Calculated properties

1. SiGeCO2 [C2221]: DFT (LDA) (remark: doubtful: it includes the strain energy of another functional's geometry) energy of mixing from Ge2CO2 and Si2CO2 in the I-4m2 structure -10.23 meV/atom